First-principles data

formula	space group	case	method	shortest Ar-Ti distance [Å]	shortest Ar-Si distance [Å]	distance of Ar from the nearest ideal Si site (a vacated one) [Å]
TiSi2	Cmcm	Ar trapped at a vacancy of Si, the lowest of the inequivalent Si sites, Ar next to 4 Ti and 8 Si	r²SCAN	2.56	2.73	0.28